At the rVV10 level, C4H20B4Cl2N2O6 (space group P-1) (remark: doubtful) shows a harmonic average of the effective mass of holes over crystal directions of 6.978 m₀.
At the HSE level, the titanium manganese oxide TiMnO3 (space group R3c) (at 7.5 GPa) shows a calculated VBM–CBM gap of 3.00 eV.
At the SCAN level, the palladium selenide Pd6Se (space group R-3m) shows a N(E) within ~0.2 eV of EF of 0.768 states/eV per atom.
At the r²SCAN level, the calcium lead telluride CaPb2Te3 (space group C2/c) shows a formation energy of -0.97 eV atom⁻¹.
At the vdW-DF-cx level, C4H6S (space group C2/c) shows a calculated direct gap Eg,dir of 1.833 eV.
At the HSE level, the Rh-Au compound RhAu5 (space group C2/m) shows a calculated VBM–CBM gap of 0.00 eV.
According to r²SCAN, Cs4TaNb3N8 (space group P-4) has a conduction-band effective mass of 0.43 m₀.
At the EAM (force field) level, fluorite-type platinum dialuminide (+2% uniaxial strain along [111]) shows a ΔE vs. the undeformed cell of -1.693 meV per atom and a uniaxial stress σ (positive in tension) of -1.706 GPa.
According to GGA-PBEsol, the Sc-Ru-Ga-In compound Sc2Ru4GaIn (space group P4/mmm) has a calculated VBM–CBM gap of 0.00 eV.
At the PBEsol+SOC level, Ru4CoAu4 (space group I4/mmm) (-3.6% biaxial strain in the (100) plane) shows a calculated VBM–CBM gap of 0.00 eV.
According to LDA, CoW (space group Pm-3m) (remark: not the ground state) has a N(E) within ~0.2 eV of EF of 1.728 states/eV per atom, an average vF of 3.598 10⁵ m/s, a highest spin magnetic moment among all atomic sites of 0.000 μ_B and a spin polarisation in the vicinity of the Fermi level of -41.14 %.
According to LDA, the ruthenium zirconium tungsten nitride RuZrWN2 (space group R3m) has a N(E) within ~0.2 eV of EF of 0.467 states/eV per atom.